gaseous Ge(NH2)(dmamp), name: amido(1-dimethylamino-2-methyl-2-propoxo)germanium / ωB97M-V//ωB97X-D3(BJ) (remark: the ion is at best metastable) / Ge 4p share of the extra electron's orbital in the rearranged anion: 87 % / O 2p share of the extra electron's orbital in the rearranged anion: 6 % / root-mean-square radius of the extra electron's orbital in the rearranged anion: 2.2 Å